Computed values

We ran PBE+D3(BJ) on hexagonal MoSSe in P-6m2 (+1.5% isotropic strain within the (0001) plane) and found that its unit-cell edge length a is 3.257 Å, its lattice constant c is 12.32 Å, its density is 6.073 g/cc, its ⟨d_NN⟩ is 2.474 Å, its minimum first-shell distance around Mo is 2.425 Å and its longest Mo bond length in the first coordination shell is 2.522 Å.